{"compound": "GaB3N4", "space_group": "P-43m", "method": "RPA@r2SCAN", "mixing energy relative to GaN and BN in the F-43m structure [meV atom⁻¹]": 353.2}